compound  space group  functional  orbital-resolved DOS at EF for Ho 5d (eV⁻¹ per Ho atom)  orbital-resolved DOS at EF for Co 3d (eV⁻¹ per Co atom)  orbital-resolved DOS at EF for Sn 5s (eV⁻¹ per Sn atom)  orbital-resolved DOS at EF for Sn 5p (eV⁻¹ per Sn atom)
SnCoHo  Pnma, no. 62  r²SCAN  0.54  0.72  0.010  0.19